DFT results

We ran transition-state theory on rev-vdW-DF2//r²SCAN+rVV10 on H2 adsorbed on methylated amorphous SiO2 (a model of SiOCH), with 2.8 Si-CH3 and 1.4 OH per nm², carrying the product of O-H* + Ru(tmm)(CO)3 → O-Ru(CO)3(tmm·H)* (1.45 nm² cell, gas at 10 Pa) (remark: not checked against measurements; one patch of a glass that a learned potential made; the precursor's own reaction is doubtful; the slab may have a lower form) and found that its log10 θ_mol,eq (fractional, non-reactive) at 250 °C is -7.6.
We ran transition-state theory on HSE06-D3(BJ)//r²SCAN+rVV10 on methoxo(methyl)bis(methylcyclopentadienyl)hafnium adsorbed on a full inhibitor layer of (dimethylamino)trimethylsilane (bound by SiMe3(NMe2) + H* → SiC3H9* + C2H7N; 2.5 per nm²), less one molecule per cell, on a-HfO2 (6.7 OH/nm²) (1.19 nm² cell, gas at 10 Pa) (remark: not checked against measurements; one patch of a glass that a learned potential made; with estimated vibrations) and found that its log10 θ_mol,eq (fractional, non-reactive) at 250 °C is -2.5.
We ran transition-state theory on optB88-vdW//r²SCAN+rVV10 on tetrakis(tert-butoxo)hafnium adsorbed on a full inhibitor layer of acetylacetone (enol) (bound by Hacac + NH2* → C5H7O2* + NH3; 3.4 per nm²), less one molecule per cell, on NH2/NH-terminated amorphous Si3N4 (4.3 NH2/nm², 4.3 NH/nm²) (1.16 nm² cell, gas at 10 Pa) (remark: not checked against measurements; crowded by its periodic images; one patch of a glass that a learned potential made; the slab has a lower form; with estimated vibrations) and found that its log10 θ_mol,eq (fractional, non-reactive) at 250 °C is -3.3.
We ran transition-state theory on rev-vdW-DF2//r²SCAN+rVV10 on (2,4-dimethylpentadienyl)(ethylcyclopentadienyl)ruthenium adsorbed on a full inhibitor layer of 3-hexyne (bound by hexyne → C6H9* + ½ H2; 2.8 per nm²) on bare TiN(100) (1.78 nm² cell, gas at 10 Pa) (remark: not checked against measurements; with estimated vibrations) and found that its log10 θ_mol,eq (fractional, non-reactive) at 250 °C is -8.7.
We ran transition-state theory on rev-vdW-DF2//r²SCAN+rVV10 on Si2Cl6 adsorbed on Si(100)-2×1:H, with a single H on every dimer atom (1.18 nm² cell, gas at 10 Pa) (remark: not checked against measurements) and found that its log10 θ_mol,eq (fractional, non-reactive) at 250 °C is -9.7.
When HfCl4 adsorbed on a full inhibitor layer of butanethiol (bound by BuSH → C4H9S* + ½ H2; 5.7 per nm²) on clean Ru(0001) surface (1.57 nm² cell, gas at 10 Pa) is calculated with transition-state theory on r²SCAN+rVV10 (remark: not checked against measurements; with estimated vibrations), the log10 θ_mol,eq (fractional, non-reactive) at 250 °C is -9.8.
We ran transition-state theory on r²SCAN+rVV10 on MoCl5 adsorbed on a full inhibitor layer of (dimethylamino)trimethylsilane (bound by SiMe3(NMe2) + H* → SiC3H9* + C2H7N; 2.8 per nm²), less one molecule per cell, on Cu2O(100) with 5.6×10¹⁴ cm⁻² bridging OH (copper native oxide model) (1.43 nm² cell, gas at 10 Pa) (remark: not checked against measurements; with estimated vibrations) and found that its log10 θ_mol,eq (fractional, non-reactive) at 400 °C is 0.0.
When (cyclopentadienyl)tris(dimethylamido)hafnium adsorbed on a full inhibitor layer of diethyl sulfide (bound by Et2S → C2H5S* + C2H5*; 2.7 per nm²) on clean W(110) surface (1.48 nm² cell, gas at 10 Pa) is calculated with transition-state theory on rev-vdW-DF2//r²SCAN+rVV10 (remark: not checked against measurements; with estimated vibrations), the log10 θ_mol,eq (fractional, non-reactive) at 250 °C is -10.0.
We ran transition-state theory on r²SCAN+rVV10 on bis(ethylcyclopentadienyl)ruthenium adsorbed on a full inhibitor layer of butanethiol (bound by BuSH → C4H9S* + ½ H2; 6.1 per nm²), less one molecule per cell, on bare Co(0001) (1.47 nm² cell, gas at 10 Pa) (remark: not checked against measurements; with estimated vibrations) and found that its log10 θ_mol,eq (fractional, non-reactive) at 250 °C is -9.6.
We ran transition-state theory on rev-vdW-DF2//r²SCAN+rVV10 on MoCl5 adsorbed on a full inhibitor layer of ethanethiol (bound by EtSH + OH* → C2H5S* + H2O; 4.5 per nm²) on a-Al2O3 (7.2 OH/nm²) (1.11 nm² cell, gas at 10 Pa) (remark: not checked against measurements; one patch of a glass that a learned potential made; the slab has a lower form; with estimated vibrations) and found that its log10 θ_mol,eq (fractional, non-reactive) at 400 °C is -8.3.
When bis(cyclopentadienyl)ruthenium adsorbed on clean Cu(111) surface (0.88 nm² cell, gas at 10 Pa) is calculated with transition-state theory on rev-vdW-DF2//r²SCAN+rVV10 (remark: this method missed its lab check on desorption), the log10 θ_mol,eq (fractional, non-reactive) at 250 °C is -7.2.
We ran transition-state theory on optB88-vdW//r²SCAN+rVV10 on tetrakis(dimethylamido)hafnium adsorbed on a full inhibitor layer of butylphosphonic acid (bound by BuPO3H2 → PC4H10O3* + ½ H2; 5.9 per nm²) on clean Mo(110) surface (1.54 nm² cell, gas at 10 Pa) (remark: not checked against measurements; with estimated vibrations) and found that its log10 θ_mol,eq (fractional, non-reactive) at 250 °C is -9.0.